Calculated properties

Formula  Space group  Functional  Remark  Result
TaVSi4  Cm  DFT-PBEsol  -  average DOS within approximately ±0.2 eV of the Fermi level 0.545 states/eV per atom; direction-averaged Drude plasma frequency 4.067 eV; ρ × λ (directional average) 13.44 10⁻¹⁶ Ω m²
CdBeSSe  P-4m2  PET-MAD-S 1.6 (machine-learned potential)  without LO-TO splitting  top zone-centre optical mode 562 cm-1